{"compound": "Cu2STe", "space_group": "P-4m2", "system": "+2.4% biaxial strain in the (100) plane, other dimensions held", "method": "DFT (PBEsol)", "room-temperature resistivity [uOhm cm]": 25.1}
{"compound": "Cs3NaMoWO8", "space_group": "P3m1", "system": "+1% biaxial (0001) strain at constant perpendicular cell length", "method": "r2SCAN meta-GGA", "remark": "without LO-TO splitting", "highest Γ-point phonon frequency [cm^-1]": 938}